DFT results

orthorhombic Fe3Cd (No. 65)
functional: PBEsol+DMFT
remark: doubtful: the cells may differ in a second way, such as a distortion that only some of them made, so their differences needn't come from the stated change
long-time d-shell moment in the paramagnet (maximum over sites): 1.956 Bohr magnetons
max. instantaneous d moment: 2.398 Bohr magnetons

orthorhombic BaAg2SiSe2S2 (No. 42)
functional: HSE06
remark: doubtful: the cell and its end members may not have kept one structure
mixing enthalpy with respect to I-42m BaAg2SiSe4 and I-42m BaAg2SiS4: 5.794 meV atom⁻¹

Ag3NbS3Se (R3m)
functional: HSE06
average volume per atom: 29.1 Å^3/atom

orthorhombic BeHgZnS3 (No. 44), (100) plane strained biaxially by -0.75%
functional: PBEsol
remark: without LO-TO splitting
highest-frequency Γ mode without LO–TO splitting: 541 cm⁻¹

RbKMgH4 (I4mm), at 20 GPa
functional: HSE06
calculated direct gap Eg,dir: 4.922 eV

SiSnO4 (P21/c)
functional: r2SCAN
average volume per atom: 9.8 Å^3/atom

trigonal Hf2ZrSnSe8 (No. 156), +2.4% shear, axes [11-20] and [0001]
functional: M08-SO
calculated direct gap Eg,dir: 3.658 eV

tetragonal Hf5Cu (No. 123)
functional: MACE-MPA-0 (machine-learned potential)
elastic stiffness c44: 62.10 GPa
Hill-averaged Poisson ratio: 0.324
polycrystalline longitudinal elastic wave velocity vl: 3.659 km/s
polycrystalline transverse sound velocity: 1.867 km/s
ΘD (elastic): 227.4 K

vulcanite CuTe (No. 59)
functional: LDA
remark: doubtful
DOS near EF (about ±0.2 eV): 0.351 states/eV per atom

tetragonal Ge9Si (No. 82)
functional: HSE03
average volume per atom: 22.7 Å^3/atom

orthorhombic AgAu3SnSb (No. 25)
functional: r2SCAN
DOS near EF (about ±0.4 eV): 0.308 states/eV per atom
highest phonon frequency at q = 0 for the cell used in the calculation: 139.8 cm⁻¹
mixing enthalpy with respect to P4mm Ag4SnSb and P4mm Au4SnSb: -41.65 meV atom⁻¹

trigonal Ga5Al3As8 (No. 156)
functional: PBEsol
remark: without LO-TO splitting
highest-frequency Γ mode without LO–TO splitting: 377 cm⁻¹